DFT results

Formula	Symmetry	System	Functional	Remark	Energy difference ΔE with respect to the Cmmm ordered configuration [meV atom⁻¹]
Ga2SbAs	Imm2, #44	-	MACE-MPA-0 (machine-learned potential)	doubtful: a label or description may not fit the structure that was computed	19.04
MgCd3O4	Cmmm, #65	P2/m ordering	DFT-LDA	doubtful: it includes the strain energy of another functional's geometry	0.013